DFT results

Calculations on TiGeSi2C2Sn2 in P3m1 with revPBE yield a magnetic moment of 0.3 μ_B/atom.
Calculations on the potassium magnesium chromium fluoride K2MgCrF6 in I4/mmm with HSE06 yield a magnetic moment of 0.4 μ_B/atom.
Calculations on the (110) surface of bcc Fe in Im-3m (10.0 Å film) with MS2 yield a magnetic moment of 2.4 μ_B/atom.
With PBEsol, we obtain for the (0 0 1) face of manganosite (MnO) (4.3 Å film) (remark: not the ground state) a magnetic moment of 2.4 μ_B/atom.
With PBE, we obtain for an intermetallic Ir2Ni(0001) slab in P-3m1 (12.8 Å film) a magnetic moment of 0.2 μ_B/atom.
Calculations on the (0 0 1) face of cobalt tantalum oxide CoTa2O6 in P42/mnm (9.0 Å film) with r²SCAN yield a magnetic moment of 0.3 μ_B/atom.
With optB88-vdW, we obtain for the cadmium cobalt sulfide Cd3CoS4 in Amm2 a magnetic moment of 0.4 μ_B/atom.
With HSE06, we obtain for Na3MnCAsO7 in P21/m a magnetic moment of 0.4 μ_B/atom.
Calculations on CuAl2O4 in Fd-3m with WC yield a magnetic moment of 0.1 μ_B/atom.
Calculations on the (1 1 0) face of cesium nickel oxide Cs2NiO2 in I4/mmm (6.2 Å film) with PBE+U yield a magnetic moment of 0.4 μ_B/atom.
With PBEsol, we obtain for an intermetallic MnFe2Co(1 1 0) slab in P4mm (5.9 Å film) a magnetic moment of 2.1 μ_B/atom.
With vdW-DF-cx, we obtain for an intermetallic PdNi(0 0 1) slab in Pmmn (10.8 Å film) a magnetic moment of 0.5 μ_B/atom.
With LDA, we obtain for the (11-20) face of manganese zinc sulfide MnZnS2 in P3m1 (3.8 Å film) (remark: not the ground state) a magnetic moment of 1.2 μ_B/atom.
Calculations on a sheet of VNi3Te8 in C2/m (2 layers) with rVV10 yield a magnetic moment of 0.1 μ_B/atom.
With PBEsol, we obtain for FeGa in Pm-3m a magnetic moment of 0.3 μ_B/atom.
Calculations on intermetallic FeAg in P4/mmm with LDA yield a magnetic moment of 1.4 μ_B/atom.
Calculations on an intermetallic CoAg(10-10) slab in R-3m (6.3 Å film) with LDA yield a magnetic moment of 0.9 μ_B/atom.
With PBEsol, we obtain for the (1 0 0) face of manganese iron germanide MnFeGe4 in I422 (11.7 Å film) a magnetic moment of 0.5 μ_B/atom.
Calculations on the (100) surface of rutile MoO2 in P42/mnm (4.7 Å film) with PBE (remark: doubtful: the cells may be in different spin or electronic states, so their differences needn't come from the stated change) yield a magnetic moment of 0.5 μ_B/atom.
With vdW-DF, we obtain for the tantalum manganese antimonide Ta3Mn3Sb2 in Pmm2 a magnetic moment of 0.7 μ_B/atom.
Calculations on the vanadium tantalum niobium oxide V2TaNbO8 in Imm2 with PBEsol yield a magnetic moment of 0.3 μ_B/atom.
With r2SCAN+rVV10, we obtain for a sheet of NiBr2 in R-3m (3 layers) a magnetic moment of 0.7 μ_B/atom.
Calculations on an intermetallic CoCu(1 0 0) slab in C2/m (16.5 Å film) with PBE yield a magnetic moment of 0.8 μ_B/atom.
Calculations on a half-Heusler NiMnSb(1 1 0) slab in F-43m (4.1 Å film) with LDA yield a magnetic moment of 1.3 μ_B/atom.
With rSCAN, we obtain for a free-standing 2D crystal of CdMnBr2Cl2 a magnetic moment of 0.8 μ_B/atom.
With PBEsol, we obtain for the manganese cobalt zinc fluoride MnCo2ZnF8 in Pm a magnetic moment of 0.9 μ_B/atom.
Calculations on an intermetallic CoPd(11-20) slab in P-6m2 (5.3 Å film) with PBEsol yield a magnetic moment of 1.1 μ_B/atom.
Calculations on the (1 0 0) face of sodium manganese phosphide NaMnP in P4/nmm (11.1 Å film) with PBE yield a magnetic moment of 0.6 μ_B/atom.
With optB88-vdW, we obtain for the lithium silver rhenium iodide LiAgReI6 in R3 a magnetic moment of 0.3 μ_B/atom.
Calculations on an intermetallic TiNiAl2(1 0 0) slab in I4/mmm (6.5 Å film) with PBE (remark: doubtful) yield a magnetic moment of 0.2 μ_B/atom.
With PBEsol, we obtain for trirutile Fe2TeO6 a magnetic moment of 0.3 μ_B/atom.
Calculations on a free-standing 2D crystal of scacchite (MnCl2) (3 layers) with LDA (VWN)+U (remark: not the ground state) yield a magnetic moment of 1.7 μ_B/atom.